| crystal | functional | minimum interfacial distance [Å] | dipole potential step across the interface [eV] |
|---|---|---|---|
| Fm-3m Co2FeAl(110) on P21/m Bi2In4S9(001) | r2SCAN+rVV10 | 2.15 | 0.22 |